DFT results

According to r²SCAN+rVV10, BiSn$_2$Ga (space group #122) has a shear modulus of 21 GPa and a Young's modulus of 55 GPa.

According to r²SCAN+rVV10, Cd$_2$AsI (space group #33) has a shear modulus of 9 GPa and a Young's modulus of 25 GPa.

At the r²SCAN+rVV10 level, ScTaGe (space group P4/nmm) shows a shear modulus of 52 GPa and a Young's modulus of 139 GPa.

At the r2SCAN level, Ga$_2$Au$_3$Cs (space group #62) shows a shear modulus of 21 GPa and a Young's modulus of 56 GPa.

At the r2SCAN level, NbZr$_2$C$_2$ (space group #12) shows a shear modulus of 103 GPa and a Young's modulus of 261 GPa.

According to r2SCAN, InGeO$_3$ (space group #162) has a shear modulus of 44 GPa and a Young's modulus of 117 GPa.

At the r²SCAN+rVV10 level, Sr5Mo2N7 (space group P-1) shows a shear modulus of 36 GPa and a Young's modulus of 92 GPa.

At the r2SCAN level, Tc$_2$VSi (space group #225) shows a shear modulus of 125 GPa and a Young's modulus of 326 GPa.

According to r2SCAN, NbGa$_3$Ba$_3$Si$_2$O$_{14}$ (space group #150) has a shear modulus of 48 GPa and a Young's modulus of 124 GPa.

At the r2SCAN level, ScAgO$_2$ (space group #194) shows a shear modulus of 40 GPa and a Young's modulus of 108 GPa.

According to r2SCAN, Ca2V2O7 (space group P-1) has a shear modulus of 42 GPa and a Young's modulus of 106 GPa.

According to r2SCAN, IrTm$_3$ (space group #62) has a shear modulus of 26.5 GPa and a Young's modulus of 70.7 GPa.